Simulation summary

formula  system  theory  remark  shortest nonbonded distance from adsorbate F to surface Hf [Å]  largest change in C-F bond length on adsorption [Å]
CF4(ads) on surface-fluorinated monoclinic-phase HfO2(-111) with 18.3 F per 100 Å²  coverage 0.76 per nm², intact  r²SCAN+rVV10  the surface is metastable, as it has a lower form  3.08  0.022